transition-state theory on r2SCAN+rVV10 with PBEsol's prefactor predicts that Ag/Pt(111) (single adatom, 3% biaxial tensile strain) (remark: not checked against measurements; the slab's magnetism may be an artefact) has a k_hop per path along the easiest direction (T = 25 °C) of 5.7e+09 s⁻¹, a k_hop per path along the easiest direction (T = 100 °C) of 1.8e+10 s⁻¹ and a k_hop per path along the easiest direction (T = 250 °C) of 6.7e+10 s⁻¹.

hybrid DFT (HSE06) gives the N_O substitutional defect near the Al2O3/GaN(0001) interface (1.8 Å into the amorphous Al2O3 from interface 2, the N face, (000-1), of GaN against Al2O3, at a site bonded to 3 Al) (remark: one site in one model) a M_tot (spin) for charge state +1 of 0.00 μ_B, a shortest bond length of the N atom, to O, charge state +1 of 1.526 Å and a net atomic charge on the N atom from IAO population analysis, charge state +1 of -0.69 e.

r2SCAN on HSE06 geometries predicts that the Se_O defect in bixbyite indium oxide (space group No. 206) (charge +1, spin 1/2, about C1 symmetry, nucleus: In with 6 O at 2.11 to 2.27 Å, 4.48 Å from the atom with the most spin) (remark: this charge is never the stable one; rough, as it's sensitive to the k-mesh; the isotropic part lacks core polarization) has an A_iso(¹¹⁵In) of -32.5 MHz and an anisotropic ¹¹⁵In hyperfine interaction constant b (A∥ = a + 2b) of 6.87 MHz.

rev-vdW-DF2//r2SCAN+rVV10 gives the etch step (*N)(*O)2Si(NH2) + HCl(g) → (*N)(*O)2SiCl + NH3(g) (HCl replacing NH2) on amorphous Si2N2O surface bearing 1.7 NH2 groups, 3.4 OH groups and 3.4 NH groups per square nanometer (at the Si that starts bonded to O at 1.63, O at 1.64, N at 1.71 and N at 1.72 Å, whose 1.71 Å bond breaks, 1.18 nm² cell) (remark: r2SCAN+rVV10 missed its lab check on barriers; a higher saddle may lie on the way; a proton is already shared or passed in the adsorbed state; its edge-sharing tetrahedra may be unusually reactive; one patch of a glass that a learned potential made; one site of one small amorphous model; the saddle covers only a later part of the step; the surface is metastable, as it has a lower form) an activation energy from the adsorbed state of 0.57 eV.

PBEsol ΔSCF on r2SCAN+rVV10 geometries predicts that an F atom (bonded to In of the surface) of reacted SF6 (split into F3S (with no bond to the surface), F (on In), F (on As) and F (on Ga)) on clean In0.5Ga0.5As(110) slab (coverage 0.69 per nm²) (remark: its lab check passed, but had no case like this; the alloy is an ordered stand-in; other products may be lower) has an E_B(F 1s) (adsorbate-free surface E_vac = 0, calibrated to one experimental line) of 689.16 eV.

DFT (r2SCAN) gives hafnium nitride (HfN) (space group No. 225) (in tension along [110], other stresses relaxed) (remark: past the first instability in r2SCAN) a lateral strain ε_lat normal to the plane containing the load axis and [001] at 20% longitudinal tensile strain of -5.1 %, a lateral strain ε_lat normal to the plane containing the load axis and [001] at 22.5% longitudinal tensile strain of -5.4 %, a lateral strain ε_lat normal to the plane containing the load axis and [001] at 25% longitudinal tensile strain of -5.7 %, a lateral strain ε_lat normal to the plane containing the load axis and [001] at 27.5% longitudinal tensile strain of -5.9 %, a lateral strain ε_lat normal to the plane containing the load axis and [001] at 30% longitudinal tensile strain of -6.0 % and a lateral strain ε_lat normal to the plane containing the load axis and [001] at 32.5% longitudinal tensile strain of -6.0 %.

DFT (r2SCAN) gives the N_O defect in baddeleyite-type hafnium oxide (threefold O site, charge +4, 1 unpaired electron, N relaxed off the site, like an interstitial beside a vacancy) a N–O distance for the 3rd nearest O atom among the neighbors of N and of its initial site of 2.51 Å, a N–O stretching force constant for the 3rd nearest O among the neighbors of N and of its initial site of 1.8 eV/Å², a nitrogen–hafnium separation (2nd closest Hf atom neighbouring N or its initial position) of 2.51 Å, a spring constant for stretching between nitrogen and the 2nd closest hafnium atom adjacent to it or to its initial position of 1.1 eV/Å², a N–Hf distance for the 3rd nearest Hf atom among the neighbors of N and of its initial site of 2.75 Å and a N–Hf stretching force constant for the 3rd nearest Hf among the neighbors of N and of its initial site of 3.2 eV/Å².

rev-vdW-DF2 gives the reaction RuCl2(CO)3* + AlCl2* → RuCl(CO)3* + AlCl3* on Al/Ru-terminated RuAl(110) (remark: this method puts whole depositions too far uphill) a reaction energy E_rxn, non-interacting separate adsorbates of -0.77 eV.

r2SCAN ΔSCF on r2SCAN+rVV10 geometries gives an O atom (in C2H7O2Si; bonded to C and Si; accepting an H bond from O) of the adsorbed product of the step O-SiMe(OMe)2* + H2O → O-SiMe(OH)(OMe)* + MeOH (earlier: SiMe(OMe)3 binds at O-H and loses OMe as MeOH) on SiO2 (amorphous, 4.1 surface OH per nm²) (coverage 0.69 per nm²) (remark: not checked against measurements; one small patch, and a learned potential made the glass; the surface is metastable, as it has a lower form; the product may have lower forms) a core-level O 1s binding-energy shift (relative to O bonded to C and Si in gaseous SiMe(OMe)3) of 0.38 eV, an initial-state part of the O 1s shift (relative to O bonded to C and Si in gaseous SiMe(OMe)3) of 1.14 eV and a final-state (screening) part of the O 1s shift (relative to O bonded to C and Si in gaseous SiMe(OMe)3) of -0.76 eV.

DFT (r2SCAN) gives the P_Si–Ti_Hf center in hafnium silicate (HfSiO4) (space group No. 141) (charge 0, C2v symmetry, local vibrational mode: the 2nd highest of 2) (remark: may lie within the host's longitudinal optical band) a proportion of the vibrational mode's kinetic energy localised on the phosphorus of the defect of 0.29, a fraction of the mode's kinetic energy on an O atom 1.52 Å from the defect's P (larger fraction of 2 such atoms) of 0.28, a mode kinetic energy fraction on O at 1.52 Å from the defect P atom (lower value of 2 such neighbors) of 0.17 and a tilt of the defect P atom's oscillation direction away from the c-axis of 83 °.

r2SCAN+rVV10 predicts that the etch step CF4(g) → CF3 (on 1 Mg and 1 O) + F (on 1 Mg), with the surface's Mg-O parted (CF4 breaking its C-F bond) on unpassivated MgO(100) surface (1.41 nm² cell) has an outward dipole moment of the cell with the products adsorbed, relative to the unreacted surface of -0.83 e Å.

rev-vdW-DF2 predicts that RuF5 on the (0001) surface of ruthenium precovered with 13.8 aluminum atoms per nm² (1.02 nm² cell) (remark: this method missed its lab check on clean surfaces; an adsorbed state may be short-lived; it may split as it lands) has an energy of adsorption (negative = exothermic) of -6.79 eV and a change in adsorption energy relative to the clean surface (positive = weaker binding) of -2.36 eV.